First-principles data

[DFT (r2SCAN)] bixbyite In2O3 (Ia-3), substitutional N impurity at the O site adjacent to a substitutional Sn impurity at the In site, q = 0, In site (6 × O, 2.18 Å) (remark: such values missed their lab check): initial-state contribution to the O 1s XPS binding-energy shift from the pristine crystal, averaged over 2 atoms 2.3 Å from the defect centre = 0.06 eV, initial-state contribution to the O 1s XPS binding-energy shift from the pristine crystal, averaged over 2 atoms 2.5 Å from the defect centre = 0.23 eV, initial-state chemical shift of the oxygen 1s binding energy for one atom 3.2 Å from the centre of the defect, referenced to the perfect lattice = 0.29 eV, initial-state O 1s ΔBE referenced to the defect-free host (1 atom, distance to defect center 3.4 Å, algebraic minimum over 2 nonequivalent sites at that distance) = -0.22 eV, initial-state ΔE_B(O 1s) w.r.t. perfect crystal (one atom at r = 3.4 Å from defect center, higher-valued of 2 site types at this r) = -0.12 eV, initial-state chemical shift of the oxygen 1s binding energy for one atom 3.5 Å from the centre of the defect, referenced to the perfect lattice = -0.09 eV
[DFT (r2SCAN)] monoclinic ZrO2 (P21/c), Si on Zr's site next to interstitial O, charge 0 (remark: such values missed their lab check): initial-state chemical shift of the oxygen 1s binding energy for one atom 2.8 Å from the centre of the defect, referenced to the perfect lattice = -0.67 eV, initial-state chemical shift of the oxygen 1s binding energy for one atom 2.9 Å from the centre of the defect, referenced to the perfect lattice = -0.56 eV, initial-state chemical shift of the oxygen 1s binding energy for one atom 3.2 Å from the centre of the defect, referenced to the perfect lattice = 0.02 eV, initial-state O 1s ΔBE referenced to the defect-free host (1 atom, distance to defect center 3.4 Å, algebraic minimum over 2 nonequivalent sites at that distance) = -0.12 eV, initial-state ΔE_B(O 1s) w.r.t. perfect crystal (one atom at r = 3.4 Å from defect center, higher-valued of 2 site types at this r) = 0.11 eV
[DFT (r2SCAN)] α-quartz SiO2 (P3_221), O vacancy adjacent to H in an interstitial position, in the q = +1 charge state (remark: such values missed their lab check): initial-state contribution to the O 1s XPS binding-energy shift from the pristine crystal, averaged over 2 atoms 2.1 Å from the defect centre = 1.38 eV, initial-state chemical shift of the oxygen 1s binding energy for one atom 2.2 Å from the centre of the defect, referenced to the perfect lattice = 1.27 eV, initial-state chemical shift of the oxygen 1s binding energy for one atom 3.1 Å from the centre of the defect, referenced to the perfect lattice = 0.43 eV, initial-state chemical shift of the oxygen 1s binding energy for one atom 3.4 Å from the centre of the defect, referenced to the perfect lattice = 0.45 eV, initial-state chemical shift of the oxygen 1s binding energy for one atom 3.7 Å from the centre of the defect, referenced to the perfect lattice = 3.40 eV, initial-state chemical shift of the oxygen 1s binding energy for one atom 3.8 Å from the centre of the defect, referenced to the perfect lattice = 0.43 eV
[DFT (r2SCAN)] monoclinic HfO2 (P21/c), Sn on Hf's site next to a vacancy of O, charge 0, on the O site with 3 Hf at 2.04 to 2.14 Å (remark: such values missed their lab check): initial-state ΔE_B(O 1s) w.r.t. perfect crystal (one atom at r = 3.0 Å from defect center, higher-valued of 2 site types at this r) = 0.20 eV, O 1s E_B(defective) − E_B(pristine), initial state only, single atom, 3rd highest value of 3 kinds of site at 3.1 Å from the defect centre = -0.23 eV, O 1s BE(defective) − BE(pristine), initial state only, single atom, 2nd highest value of 3 kinds of site at 3.1 Å from the defect centre = 0.11 eV, initial-state O 1s ΔBE referenced to the defect-free host (1 atom, distance to defect center 3.1 Å, algebraic maximum over 3 nonequivalent sites at that distance) = 0.42 eV, initial-state chemical shift of the oxygen 1s binding energy for one atom 3.5 Å from the centre of the defect, referenced to the perfect lattice = -0.58 eV, initial-state chemical shift of the oxygen 1s binding energy for one atom 3.9 Å from the centre of the defect, referenced to the perfect lattice = 0.06 eV
[DFT (r2SCAN)] ZrHfO4 (Pc), substitutional Ge impurity at the Hf site, -2 charge state, polar o-phase, Hf and Zr ordered on alternate (001) planes (remark: such values missed their lab check): initial-state O 1s ΔBE referenced to the defect-free host (1 atom, distance to defect center 2.0 Å, algebraic minimum over 2 nonequivalent sites at that distance) = -0.28 eV, initial-state ΔE_B(O 1s) w.r.t. perfect crystal (one atom at r = 2.0 Å from defect center, higher-valued of 2 site types at this r) = -0.16 eV, initial-state chemical shift of the oxygen 1s binding energy for one atom 2.1 Å from the centre of the defect, referenced to the perfect lattice = -0.27 eV, initial-state chemical shift of the oxygen 1s binding energy for one atom 2.4 Å from the centre of the defect, referenced to the perfect lattice = -0.70 eV, initial-state chemical shift of the oxygen 1s binding energy for one atom 2.5 Å from the centre of the defect, referenced to the perfect lattice = -0.63 eV, initial-state O 1s ΔBE referenced to the defect-free host (1 atom, distance to defect center 2.7 Å, algebraic minimum over 2 nonequivalent sites at that distance) = -0.85 eV
[DFT (r2SCAN)] zincite (ZnO), substitutional Sn impurity at the Zn site adjacent to H in an interstitial position, in the q = +1 charge state (remark: such values missed their lab check): initial-state chemical shift of the oxygen 1s binding energy for one atom 0.9 Å from the centre of the defect, referenced to the perfect lattice = 1.18 eV, initial-state contribution to the O 1s XPS binding-energy shift from the pristine crystal, averaged over 3 atoms 3.3 Å from the defect centre = 0.28 eV, initial-state O 1s ΔBE referenced to the defect-free host (1 atom, distance to defect center 3.4 Å, algebraic minimum over 2 nonequivalent sites at that distance) = 0.72 eV, mean O 1s BE shift vs. defect-free bulk in the initial-state approximation (2 atoms 3.4 Å from the defect centre, higher-valued of 2 groups at this distance) = 0.78 eV, initial-state chemical shift of the oxygen 1s binding energy for one atom 4.5 Å from the centre of the defect, referenced to the perfect lattice = 0.33 eV
[DFT (r2SCAN)] alpha-Al2O3, substitutional Hf impurity at the Al site adjacent to H in an interstitial position, in the q = 0 charge state (remark: such values missed their lab check): initial-state contribution to the O 1s XPS binding-energy shift from the pristine crystal, averaged over 3 atoms 1.9 Å from the defect centre = 0.22 eV, initial-state contribution to the O 1s XPS binding-energy shift from the pristine crystal, averaged over 3 atoms 2.7 Å from the defect centre = -0.07 eV, initial-state contribution to the O 1s XPS binding-energy shift from the pristine crystal, averaged over 3 atoms 2.9 Å from the defect centre = 0.15 eV, initial-state contribution to the O 1s XPS binding-energy shift from the pristine crystal, averaged over 3 atoms 3.1 Å from the defect centre = 0.16 eV
[DFT (r2SCAN)] ZnGaInO4 (P2/m), substitutional Re impurity at the Ga site, ordered rows of gallium and zinc, defect charge +4 (remark: such values missed their lab check): O 1s E_B(defective) − E_B(pristine), initial state only, single atom, 3rd highest value of 3 kinds of site at 1.8 Å from the defect centre = 3.41 eV, ΔE_B(O 1s) relative to the perfect crystal (initial state, mean of 2 atoms 1.8 Å from the defect centre, 2nd highest value among 3 kinds of site there) = 3.76 eV, initial-state O 1s ΔBE referenced to the defect-free host (1 atom, distance to defect center 1.8 Å, algebraic maximum over 3 nonequivalent sites at that distance) = 3.98 eV, initial-state chemical shift of the oxygen 1s binding energy for one atom 2.1 Å from the centre of the defect, referenced to the perfect lattice = 2.49 eV, initial-state chemical shift of the oxygen 1s binding energy for one atom 3.7 Å from the centre of the defect, referenced to the perfect lattice = 1.26 eV
[DFT (r2SCAN)] hexagonal La2O3 (P-3m1), Si on La's site, charge +1 (remark: such values missed their lab check): initial-state contribution to the O 1s XPS binding-energy shift from the pristine crystal, averaged over 2 atoms 1.6 Å from the defect centre = 0.59 eV, initial-state O 1s ΔBE referenced to the defect-free host (1 atom, distance to defect center 1.7 Å, algebraic minimum over 2 nonequivalent sites at that distance) = 0.59 eV, initial-state ΔE_B(O 1s) w.r.t. perfect crystal (one atom at r = 1.7 Å from defect center, higher-valued of 2 site types at this r) = 0.78 eV, initial-state chemical shift of the oxygen 1s binding energy for one atom 3.6 Å from the centre of the defect, referenced to the perfect lattice = -0.29 eV, initial-state contribution to the O 1s XPS binding-energy shift from the pristine crystal, averaged over 2 atoms 3.7 Å from the defect centre = -0.28 eV
[DFT (r2SCAN)] beta-Ga2O3 (C2/m), C on O's site next to Cl on O's site, charge +1, on the O site with 3 Ga at 1.84 to 1.94 Å (remark: such values missed their lab check): initial-state chemical shift of the oxygen 1s binding energy for one atom 2.3 Å from the centre of the defect, referenced to the perfect lattice = 0.22 eV, initial-state chemical shift of the oxygen 1s binding energy for one atom 2.8 Å from the centre of the defect, referenced to the perfect lattice = 0.67 eV, initial-state chemical shift of the oxygen 1s binding energy for one atom 2.9 Å from the centre of the defect, referenced to the perfect lattice = 0.39 eV, initial-state chemical shift of the oxygen 1s binding energy for one atom 3.0 Å from the centre of the defect, referenced to the perfect lattice = 2.48 eV, initial-state chemical shift of the oxygen 1s binding energy for one atom 3.2 Å from the centre of the defect, referenced to the perfect lattice = 0.32 eV, initial-state chemical shift of the oxygen 1s binding energy for one atom 3.6 Å from the centre of the defect, referenced to the perfect lattice = 0.55 eV